Calculations on a complex of Si incorporated on the Zr sublattice and Si incorporated on the Zr sublattice in m-ZrO2 (charge -1, spin 1/2, about C1 symmetry, nucleus: Zr with 7 O at 2.03 to 2.31 Å, 5.79 Å from the atom with the most spin) with r²SCAN on HSE06 geometries (remark: hardly checked against measurements for such a metal; this charge is never the stable one; the orbital term is left out, and may be large; the isotropic part lacks core polarization; in a test radical the isotropic part was over 25% off the all-electron value) yield an anisotropic component (A∥ − A_iso)/2 of the ⁹¹Zr hyperfine tensor of 0.64 MHz. With HSE06, we obtain for Sr on Hf's site next to Ta on Hf's site in HfZrO4 (space group Pc) (polar orthorhombic phase, Hf and Zr in alternate (001) planes, charge -2, spin 1/2, about C1 symmetry, nucleus: Zr with 7 O at 2.07 to 2.23 Å, 3.44 Å from the atom with the most spin) (remark: hardly checked against measurements for such a metal; the isotropic part lacks core polarization) an anisotropic component (A∥ − A_iso)/2 of the ⁹¹Zr hyperfine tensor of -0.58 MHz.